First-principles data

Σ67 (972)[-111] symmetric tilt grain boundary in bcc W by r²SCAN (remark: not checked against measurements) → separation energy per unit area with respect to the crystal's relaxed free surfaces 4.87 J m⁻², single-crystal cleavage work parallel to the boundary planes 7.49 J m⁻²
symmetric Σ51 (117) [1-10] tilt boundary in fcc aluminum by r²SCAN (remark: not checked against measurements) → separation energy per unit area with respect to the crystal's relaxed free surfaces 1.63 J m⁻², single-crystal cleavage work parallel to the boundary planes 2.24 J m⁻²
Σ83 (119)[1-10] symmetric tilt grain boundary in rock-salt MgO by r²SCAN (remark: not checked against measurements) → separation energy per unit area with respect to the crystal's relaxed free surfaces 1.76 J m⁻², single-crystal cleavage work parallel to the boundary planes 3.82 J m⁻²